gas-phase ion-pair formation e⁻ + SiH2(OSiMe3) → SiH(OSiMe3)⁺ + H⁻ + e⁻ / CCSD(T)//ωB97X-D3(BJ) (remark: not checked against measurements) / thermochemical threshold energy at 0 K: 9.72 eV
the gas-phase dissociative electron attachment e⁻ + SiCl2(NHtBu) → SiCl2 + NHtBu⁻ / ωB97M-V//ωB97X-D3(BJ) (remark: not checked against measurements) / thermochemical threshold energy at 0 K: 1.68 eV
the gas-phase dissociative ionization e⁻ + W(CO)4(NCMe) → W(CO)3(NCMe) + CO⁺ + 2 e⁻, NCMe: acetonitrile / ωB97M-V//ωB97X-D3(BJ) (remark: not checked against measurements) / thermochemical threshold energy at 0 K: 15.97 eV
gas-phase dissociative ionization e⁻ + Ta(O)Me3 → Ta(O)Me2⁺ + CH3 + 2 e⁻ / PBE0-D3(BJ)//ωB97X-D3(BJ) (remark: not checked against measurements) / thermochemical threshold energy at 0 K: 10.69 eV